First-principles data

compound  space group  case  method  result  measured
CuGaGe2P4  I-4  temperature: 300  DFT (r2SCAN)  lattice thermal conductivity along the most conductive direction at 300 K (BTE, r2SCAN) 51.24 W/m-K; smallest principal value of the lattice thermal conductivity tensor at 300 K from the Boltzmann transport equation with r²SCAN 48.59 W/m-K; κ_L,max/κ_L,min at 300 K (r2SCAN, BTE) 1.05; lattice contribution to the thermal conductivity at 300 K (directional average, single isotope per element, r2SCAN + BTE) 54.53 W/m-K; average phonon linewidth-to-frequency ratio at 300 K from the Boltzmann transport equation with r2SCAN 0.6 %; r2SCAN BTE coherent share of κ_lat at 300 K 0.0 %  -
YZn2Ge2  I4/mmm  -  DFT (r2SCAN)  volume per atom 18.6 Å³ per atom  -
LaRhSi2  Cmcm  -  DFT (PBEsol)  logarithmic average phonon frequency ω_log 15.9 meV; London penetration depth λ_L in the clean limit 56 nm; superconducting coherence length in the clean limit 143 nm; Fermi-surface variation of the superconducting energy gap Δ 25 %; λ × mean-squared phonon energy 300 meV²  -
LiPd5Se  P4/mmm  -  DFT (PBEsol)  e-ph-limited resistivity at 300 K, minimised over current direction 13.07 μΩ cm; ρ_max/ρ_min over crystal directions 1.38; electron-phonon resistivity at 77 K in the Ziman approximation 2.91 μΩ cm; temperature coefficient of resistivity (TCR) due to electron-phonon scattering at 300 K 0.354 % per K; Drude scattering time τ at 300 K 15.9 fs; PBEsol plasma energy 4.39 eV  -
ordered Ag2Se0.5S0.5  Amm2  -  hybrid DFT (HSE06)  total magnetic moment per atom 0.00 μB/atom  -
cubic antiperovskite Ca3PN  -  -  HSE06 with spin-orbit coupling where it matters, averaged at 300 K  HSE06 mean hole effective mass m_h* 0.45 m_e  -
ZrBeSi  P63/mmc  -  DFT (r2SCAN)  ρ(300 K) for 8 nm × 8 nm wire from r2SCAN 58.5 μΩ cm  -
Ti2W  P-3m1  -  DFT (r2SCAN)  ΔE_f 0.01 eV per atom  -
Ca2Hg  Pnma  -  r2SCAN, from the Fermi surface  average Drude plasma frequency 2.91 eV  -
LiBeP  P4/nmm  -  DFT-LDA  TD-DFT optical penetration depth δ_p at λ = 30.4 nm 338.5 nm; TD-DFT optical penetration depth δ_p at λ = 58.4 nm 38.8 nm; reflectivity at 30.4 nm (TDDFT) 0.14 %; reflectivity at 58.4 nm (TDDFT) 6.2 %; attenuation length at λ = 30.4 nm normalized to its value at λ = 58.4 nm 8.7  -
diyttrium trisulfide (Y2S3)  Ia-3  spin polarisation off  r2SCAN+rVV10  calculated VBM–CBM gap 2.54 eV  Y2S3 (monoclinic, P21/m): band gap 2.58 eV
LiNbWO6  R3  -  r2SCAN+rVV10  ρ_calc 6.09 g/cm3; atomisation energy per atom 6.36 eV per atom  -